Simulation summary

Calculations on Ti2VAg (space group P42/mmc) with HISS yield a lowest optical phonon at the zone centre (negative if imaginary) of -197.7 cm⁻¹.
With PBEsol, we obtain for BCCo2In2Ni4 (space group I4/mmm, tetragonal) (in the unit cell of Ir2Ni4In2BC) a lowest optical phonon at the zone centre (negative if imaginary) of 73.30 cm⁻¹.
Calculations on AgCl5Li4 (space group R3m, rhombohedral) with r2SCAN yield a lowest optical phonon at the zone centre (negative if imaginary) of 19.13 cm⁻¹, a mean electronic relative permittivity of 2.615, a long-wavelength refractive index (mean over directions) of 1.617 and a birefringence (extraordinary less ordinary index) of 0.001.
With r2SCAN, we obtain for Sr2YAlAg2Se6 (space group Cm) a lowest optical phonon at the zone centre (negative if imaginary) of 20.17 cm⁻¹.
With HSE12, we obtain for Al3Ga2PAs4 (space group Imm2) (at 2 GPa) a lowest optical phonon at the zone centre (negative if imaginary) of 71.63 cm⁻¹.
With HSE06, we obtain for Hf2O7Pb3 (space group I4/mmm, tetragonal) a lowest optical phonon at the zone centre (negative if imaginary) of -104.4 cm⁻¹.
Calculations on MoPt2 (space group Immm) (-1.5% uniaxial strain along [100]) with MEAM (force field) yield a lowest optical phonon at the zone centre (negative if imaginary) of 84.29 cm⁻¹.
Calculations on AgAsCs2 (space group Cmcm, orthorhombic) with r2SCAN yield a lowest optical phonon at the zone centre (negative if imaginary) of 36.96 cm⁻¹, a mean electronic relative permittivity of 6.168 and a long-wavelength refractive index (mean over directions) of 2.484.
Calculations on ordered PbS0.25Se0.5Te0.25 (space group P4/mmm, tetragonal) (under biaxial strain of -1% in the (001) plane) with LDA yield a lowest optical phonon at the zone centre (negative if imaginary) of -30.10 cm⁻¹.
Calculations on MoTe4V (space group P-6m2, hexagonal) (-1.5% strain applied along the [1-100] axis) with rVV10 yield a lowest optical phonon at the zone centre (negative if imaginary) of 21.57 cm⁻¹.
With r2SCAN, we obtain for CoGe4Pd (space group R-3m, rhombohedral) (under biaxial strain of -2% in the (0001) plane) a lowest optical phonon at the zone centre (negative if imaginary) of 61.86 cm⁻¹.
Calculations on Li2O (space group Fm-3m) (+4.5% uniaxial strain along [001], other dimensions held) with BEEF-vdW yield a lowest optical phonon at the zone centre (negative if imaginary) of 372.7 cm⁻¹.
With HSE06, we obtain for AgGaAl5 (space group P4/mmm) a lowest optical phonon at the zone centre (negative if imaginary) of 75.16 cm⁻¹.
Calculations on CaGaTi (space group P4/nmm, tetragonal) with HSE06 yield a lowest optical phonon at the zone centre (negative if imaginary) of 102.8 cm⁻¹.
Calculations on AgF (space group P63/mmc) (+2.4% biaxial strain in the (0001) plane, other dimensions held) with HSE06 (remark: doubtful: it relaxed to a cell whose proportions differ from the given one's by over 8%) yield a lowest optical phonon at the zone centre (negative if imaginary) of 51.29 cm⁻¹.
With r²SCAN+D4, we obtain for ordered Ba0.5Sr0.5CuSF (space group P4mm, tetragonal) a lowest optical phonon at the zone centre (negative if imaginary) of 60.80 cm⁻¹, a mean electronic relative permittivity of 5.021, a long-wavelength refractive index (mean over directions) of 2.241 and a birefringence (extraordinary less ordinary index) of -0.343.
Calculations on CdCu2GeS4 (space group I-42m, tetragonal) with PET-MAD-S 1.6 (machine-learned potential) yield a lowest optical phonon at the zone centre (negative if imaginary) of 59.00 cm⁻¹.
Calculations on CCdN2 (space group R-3m, rhombohedral) (under biaxial strain of -1% in the (0001) plane) with r²SCAN+D3(BJ)-ATM yield a lowest optical phonon at the zone centre (negative if imaginary) of 204.1 cm⁻¹, a mean electronic relative permittivity of 4.166, a long-wavelength refractive index (mean over directions) of 2.041 and a birefringence (extraordinary less ordinary index) of 0.659.
Calculations on NaCl2 (space group I4/mmm) with MACE-MPA-0 (machine-learned potential) yield a lowest optical phonon at the zone centre (negative if imaginary) of 27.80 cm⁻¹.
Calculations on Cd2HgSe3 (space group Imm2, orthorhombic) with PBEsol yield a lowest optical phonon at the zone centre (negative if imaginary) of 28.42 cm⁻¹, a mean lattice thermal conductivity at 300 K of 1.996 W/(m K) and a mean lattice thermal conductivity at 300 K with a single isotope of each element of 2.011 W/(m K).
Calculations on BCZr2 (space group Pmma, orthorhombic) with SevenNet-0 (machine-learned potential) yield a lowest optical phonon at the zone centre (negative if imaginary) of 109.6 cm⁻¹.
With PET-OMAD-S (machine-learned potential), we obtain for CuTaZn2 (space group P4/mmm, tetragonal) a lowest optical phonon at the zone centre (negative if imaginary) of 110.6 cm⁻¹.
With r2SCAN, we obtain for SrPtGe3 (space group I4mm) a lowest optical phonon at the zone centre (negative if imaginary) of 93.04 cm⁻¹.
Calculations on Ta5Cr (space group C2/m) with r2SCAN yield a lowest optical phonon at the zone centre (negative if imaginary) of 100.4 cm⁻¹.
Calculations on Al2W5 (space group R-3m, rhombohedral) with PET-OMAD-S (machine-learned potential) yield a lowest optical phonon at the zone centre (negative if imaginary) of 96.79 cm⁻¹.
With HSE03, we obtain for γ-CMo (space group P-6m2, hexagonal) (under biaxial strain of -1% in the (0001) plane) a lowest optical phonon at the zone centre (negative if imaginary) of 546.3 cm⁻¹.
With SevenNet-l3i5 (machine-learned potential), we obtain for GeHf2N (space group P63/mmc, hexagonal) (under biaxial strain of +1.2% in the (0001) plane) a lowest optical phonon at the zone centre (negative if imaginary) of 50.63 cm⁻¹.
With PBEsol, we obtain for InO2Sc (space group R-3m, rhombohedral) a lowest optical phonon at the zone centre (negative if imaginary) of 97.11 cm⁻¹.
With HSE06, we obtain for PdSn2 (space group Fm-3m) (-1.5% uniaxial strain along [001]) a lowest optical phonon at the zone centre (negative if imaginary) of 125.5 cm⁻¹.
With r2SCAN, we obtain for Cs2La2SSe3 (space group P3m1) (+0.75% biaxial strain in the (0001) plane) a lowest optical phonon at the zone centre (negative if imaginary) of 31.23 cm⁻¹, a mean electronic relative permittivity of 4.683, a long-wavelength refractive index (mean over directions) of 2.164 and a birefringence (extraordinary less ordinary index) of -0.189.
Calculations on Co2PdNi2 (space group C2/m) with HSE06 yield a lowest optical phonon at the zone centre (negative if imaginary) of 137.3 cm⁻¹.
With PBEsol, we obtain for ordered Hg0.5Mg0.5S0.75Se0.25 (space group Pmm2, orthorhombic) (in the unit cell of Cd2Mg2S3Se) a lowest optical phonon at the zone centre (negative if imaginary) of 24.48 cm⁻¹.